HSE06 run on Cs₂ZnMn₂S₄ (space group No. 134) finished: calculated minimum vertical gap between the valence and conduction bands = 3.69 eV
r²SCAN run on cobalt metaborate (space group No. 82) finished: calculated minimum vertical gap between the valence and conduction bands = 2.21 eV
r²SCAN+U run on Co₂Fe₃AlO₈ (space group No. 160) finished: calculated minimum vertical gap between the valence and conduction bands = 1.65 eV
r²SCAN run on Zn2B2O5 (space group C2/c) finished: calculated minimum vertical gap between the valence and conduction bands = 4.05 eV
HSE06 run on Ba₂CuWO₆ (space group No. 139) finished: calculated minimum vertical gap between the valence and conduction bands = 3.30 eV
HSE06 run on Sr2EuSnS4 (space group P2/m) finished: calculated minimum vertical gap between the valence and conduction bands = 1.73 eV
HSE06 run on Ba₂HfSe₄ (space group No. 139) finished: calculated minimum vertical gap between the valence and conduction bands = 1.39 eV
r²SCAN+U run on K₃VF₆ (space group No. 166) finished: calculated minimum vertical gap between the valence and conduction bands = 1.91 eV